r2SCAN with hybrid band edges run on amorphous Hf0.8Mg0.2O1.8 on 4H-SiC (remark: a learned potential made the glass) finished: VBO (barrier for holes) = 2.208 eV
DFT-r2SCAN run on crystalline Ir on amorphous ZrO2 with 7 O/nm² between them (remark: a learned potential made the glass; this method failed its lab check) finished: effective work function (EWF) = 5.894 eV
r2SCAN with HSE06 band edges run on c-BN(110)/YS interface (remark: this method failed its lab check) finished: n-type barrier height = 2.04 eV, p-type barrier height = 3.74 eV
r2SCAN+rVV10 run on Pmmn Cu3Sn(021) grown on Pm-3m Na3OCl(100) finished: shortest interfacial contact distance = 1.96 Å, interfacial dipole energy = 2.44 eV
r2SCAN with HSE06 band edges run on FeRe on amorphous SiO2 (remark: a learned potential made the glass; doubtful) finished: p-type barrier height = 5.15 eV
r2SCAN+rVV10 run on Pm-3m YZn(110) grown on I4/mmm NbGa3(112) finished: interface separation energy = 2.71 J/m2, shortest interfacial contact distance = 2.52 Å, contact potential difference (CPD) = -0.57 eV
r2SCAN+rVV10 run on F-43m CdSe(110) on F-43m InP(110) finished: interface separation work (W_sep) = 1.30 J/m2, shortest interfacial contact distance = 2.51 Å, dipole at the interface = 0.08 eV
r2SCAN+rVV10 run on Pm-3m NdCd(110) grown on C2/m Y2Si2O7(110) (remark: this method failed a lab check: work of separation) finished: interface separation energy = 1.14 J/m2